First-principles data

We ran PBE on orthorhombic PbSnBa₂As₂I₂ (Pmm2) (2 + 2 superlattice) and found that its heat of formation is -0.70 eV/atom.
We ran PW91 on Cu2ZnSnSe2S2 (C2) (1 + 1 superlattice) and found that its volume per atom is 22.3 Å^3/atom.
We ran WC on tetragonal BiBa₂ (I4/mmm) and found that its volume per atom is 42.5 Å^3/atom.
When TaWS2Se2 (Pm) is calculated with LDA, the electronic density of states near the Fermi level (within about 0.4 eV) is 0.423 states/eV per atom.